gas-phase DEA reaction CHFBr + e⁻ → CHF + Br⁻; B2GP-PLYP-D3(BJ)//ωB97X-D3(BJ) (remark: not checked against measurements); 0 K thermochemical threshold energy -0.43 eV
gas-phase dissociative electron attachment e⁻ + GaMe2Et → GaMe2⁻ + C2H5; B2GP-PLYP-D3(BJ)//ωB97X-D3(BJ) (remark: not checked against measurements); 0 K thermochemical threshold energy 2.04 eV
gas-phase dissociative electron attachment e⁻ + YCl2(NHMe) → YCl(NHMe)⁻ + Cl; PBE0-D3(BJ)//ωB97X-D3(BJ) (remark: not checked against measurements); 0 K thermochemical threshold energy 4.34 eV
capture of a free electron by vapor-phase CO(OH)$_2$ with dissociation to HOCO⁻ + OH, parent molecule: carbonic acid; r2SCAN-D4//ωB97X-D3(BJ) (remark: not checked against measurements); 0 K thermochemical threshold energy 3.37 eV